Crystal	Case	Method	Remark	Result
β-ZrF4(100) with one added ZrF4 unit	reaction Zr* + 4 F* + H2O(g) → ZrF3(OH)(g) + HF(g) at the added Zr atom (originally bonded to 6 F), 1.54 nm² cell	rev-vdW-DF2//r2SCAN+rVV10	r2SCAN+rVV10 missed its lab check on which materials etch	net reaction energy per atom removed 1.84 eV
Ge–Ge oxidation in Ge(OH)F2–GeH3 (Ge cluster model) by CH3CO3H(aq)	3 further explicit waters, etchant at 1 mol/L, multistep oxidation	ωB97M-V/C-PCM//B3LYP-D4	this method missed its lab check; no saddle was found, so a constrained structure stands in for it	Gibbs free energy of the first transition state (Ge-O bond formation and Ge-Ge bond cleavage) relative to the separated reactants at 25 °C 52.7 kJ mol⁻¹
bare Ru(0001)	band of the up-and-down vibration of H bonded to three Ru (mixed with the in-plane vibration of H bonded to three Ru; 3 modes per cell) at the reacting site before the step SiH2* → SiH* + H* (earlier: SiH4 dissociates at its bond to H, then the fragment gives H to the face), 1.0 nm² cell	r2SCAN+rVV10	one H had left the Si atom beforehand, which the equation doesn't show	share of the assigned vibration in the band 76 %
formation of PtH(CH2CHCH2)2Br from Pt(CH2CHCH2)2 and HBr by gas-phase oxidative addition	-	transition-state theory with Eckart tunneling on CCSD(T)//ωB97X-D3(BJ)	the same calculation in ωB97M-V missed its lab check on rates; may be far slower at low pressure; its basis overbinds saddles with such heavy atoms, so the barrier is probably too low	common logarithm of the high-pressure limiting rate coefficient in cm³ molecule⁻¹ s⁻¹ at 100 °C -20.3; common logarithm of the high-pressure limiting rate coefficient in cm³ molecule⁻¹ s⁻¹ at 200 °C -18.8; common logarithm of the high-pressure limiting rate coefficient in cm³ molecule⁻¹ s⁻¹ at 300 °C -17.7; common logarithm of the high-pressure limiting rate coefficient in cm³ molecule⁻¹ s⁻¹ at 400 °C -17.0